DFT results

P_Ni substitutional defect at the Σ7 (321)[-111] symmetric tilt GB in NiAl (CsCl type), solute coverage of one atom per 0.92 nm² | RPBE (remark: not checked against measurements) | energy change on moving the solute from a substitutional site in bulk NiAl to the most stable segregation site -1.39 eV
sulfur substituted for nickel at the coincidence interface of NiAl(110) and oxygen-terminated alpha-quartz SiO2(0001), Γ = 1/1.74 atoms/nm², 15:8 interface supercell, twisted by 30°, SiO2 lattice strained 2.9% and 0.8% | DFT (PBEsol) (remark: not checked against measurements; an idealized interface, with no sites tried inside the SiO2; the partner has distorted; the solute relaxes over 1 Å off that site) | energy change on moving the solute from a substitutional site in bulk NiAl to the most stable segregation site -3.54 eV